r2SCAN+rVV10 shifted to the HSE06 gap gives C$_4$H$_{16}$Cd$_2$O$_{15}$S (C2/c) a photon energy hν at the 1 per micron onset of direct absorption of 6.85 eV, a theoretical absorption edge offset above E$_g$ of 0.40 eV, a photon energy hν at the 10 per micron onset of direct absorption of 7.51 eV, a direct-transition absorption coefficient α(589 nm) of 0.00 per μm and an ideal solar conversion efficiency of a 0.5 micron thick PV cell without phonon-assisted absorption of 0.0 %.